DFT results

formula; symmetry; system; functional; remark; result
Cr3V; Immm; -; r²SCAN+rVV10; -; near-Fermi-level density of states (DOS, window half-width ≈ 0.4 eV) 0.573 states/eV per atom
PdSrGe3; Fmm2; -; DFT-LDA; -; near-Fermi-level density of states (DOS, window half-width ≈ 0.4 eV) 0.324 states/eV per atom
AlMo2VC2; P63/mmc; -; r²SCAN-L; -; near-Fermi-level density of states (DOS, window half-width ≈ 0.4 eV) 0.652 states/eV per atom
Sc2Sr3O7; I4/mmm; -; optPBE-vdW; -; near-Fermi-level density of states (DOS, window half-width ≈ 0.4 eV) 0.943 states/eV per atom
AgGaSe2 (silver gallium selenide); P3m1; -; GGA-PBEsol; -; near-Fermi-level density of states (DOS, window half-width ≈ 0.4 eV) 0.176 states/eV per atom
YSc3Al4Si4; Cm; -; DFT-LDA; -; near-Fermi-level density of states (DOS, window half-width ≈ 0.4 eV) 0.349 states/eV per atom
Sc3SiN; P4/mbm; -; DFT-LDA; -; near-Fermi-level density of states (DOS, window half-width ≈ 0.4 eV) 0.632 states/eV per atom
Sr2Au4ZnAgAl4; C2/m; -; r²SCAN; -; near-Fermi-level density of states (DOS, window half-width ≈ 0.4 eV) 0.302 states/eV per atom
AlGa2NAs2; Cm; -; rev-vdW-DF2; -; near-Fermi-level density of states (DOS, window half-width ≈ 0.4 eV) 0.097 states/eV per atom
Ni4Co4AsP3; I4mm; at 10 GPa; r²SCAN-L; -; near-Fermi-level density of states (DOS, window half-width ≈ 0.4 eV) 0.361 states/eV per atom
Ba2Br5; Ibam; -1.5% biaxial strain in the (001) plane; optPBE-vdW; doubtful; near-Fermi-level density of states (DOS, window half-width ≈ 0.4 eV) 0.265 states/eV per atom
HfTi4VN6; P3m1; -; GGA-PBEsol; -; "near-Fermi-level density of states (DOS, window half-width ≈ 0.4 eV) 0.473 states/eV per atom; Hill shear modulus 190.3 GPa; VRH-averaged elastic modulus E 470.9 GPa; stiffness matrix element C11 533.0 GPa; stiffness matrix element C12 161.0 GPa; stiffness matrix element C13 198.3 GPa"
Y3Au2In; P4/mmm; -; optB86b-vdW; -; near-Fermi-level density of states (DOS, window half-width ≈ 0.4 eV) 0.729 states/eV per atom
Sn8TiHf3; P422; -; r²SCAN; -; "near-Fermi-level density of states (DOS, window half-width ≈ 0.4 eV) 0.490 states/eV per atom; highest zone-center phonon frequency of the computed cell 236.4 cm^-1"
AlAuPdMg2; C2/c; -; WC; -; near-Fermi-level density of states (DOS, window half-width ≈ 0.4 eV) 0.349 states/eV per atom
Sn2MoHfS8; C2/m; -; DFT-LDA; -; near-Fermi-level density of states (DOS, window half-width ≈ 0.4 eV) 0.473 states/eV per atom
AgV5; P2/m; -; HSE; -; near-Fermi-level density of states (DOS, window half-width ≈ 0.4 eV) 0.611 states/eV per atom
Lu6P3TeSe2; C2/m; -; GGA-PBEsol; -; "near-Fermi-level density of states (DOS, window half-width ≈ 0.4 eV) 0.306 states/eV per atom; Hill shear modulus 57.84 GPa; VRH-averaged elastic modulus E 142.6 GPa; νH 0.233; longitudinal sound velocity vl (polycrystalline) 4.268 km s⁻¹; aggregate shear-wave velocity VS 2.520 km s⁻¹"
Sn4Ge7Si; P3m1; -3% biaxial strain in the (0001) plane, other dimensions held; GAM; doubtful; near-Fermi-level density of states (DOS, window half-width ≈ 0.4 eV) 0.163 states/eV per atom
Zn4Au4Y2CaSr; C2/m; +1.2% biaxial strain in the (001) plane; vdW-DF-cx; doubtful: the average over energy may be far from the value at the Fermi level itself, and can even change the other way; near-Fermi-level density of states (DOS, window half-width ≈ 0.4 eV) 0.614 states/eV per atom
Al2Mo3Ta3C4; P3m1; -; HSE; -; near-Fermi-level density of states (DOS, window half-width ≈ 0.4 eV) 0.468 states/eV per atom
NbZrHfN3; P63mc; -; LAK; -; near-Fermi-level density of states (DOS, window half-width ≈ 0.4 eV) 0.200 states/eV per atom
Ge2SSe3; P-1; -; r²SCAN; -; near-Fermi-level density of states (DOS, window half-width ≈ 0.4 eV) 0.285 states/eV per atom
AlB2 (aluminum diboride); P6/mmm; -; HSE; -; near-Fermi-level density of states (DOS, window half-width ≈ 0.4 eV) 0.109 states/eV per atom